Simulation summary

1. Hf2ZrS2Se4 (space group P3m1): MN15 calculated smallest direct gap 3.087 eV
2. CaMnS2O8 (space group C2/m): r2SCAN mean electron mass 2.14 electron masses
3. BeMg2ZnSeTe3 (space group Amm2): HSE06 calculated smallest direct gap 2.205 eV, hole mass (harmonic mean over directions) 0.377 m_e, shear modulus (Hill average) 20.80 GPa, Young's modulus (Hill average) 54.42 GPa, Poisson's ratio (Hill average) 0.308, longitudinal speed of sound in a polycrystal 4.145 km/s
4. Ti2Al3 (space group P4/m): EAM (force field) (remark: without LO-TO splitting) top optical phonon 288 cm⁻¹
5. zinc-blende SiGe, ε_biax = +1% in the (110) plane: SevenNet-0 (machine-learned potential) energy relative to the unstrained cell 1.691 meV/atom, mean in-plane stress, positive in tension 1.228 GPa
6. Ba2SrAu (space group P4/mmm): HSE06 lowest optical phonon at the zone centre (negative if imaginary) 42.33 cm⁻¹
7. CaAl2C2 (space group P-3m1), under an applied pressure of 2 GPa: optPBE-vdW volume 13.0 Å³ per atom
8. RuNO2F6 (space group Cmmm), under an applied pressure of 6 GPa: LDA largest spin moment on one atom 1.448 μB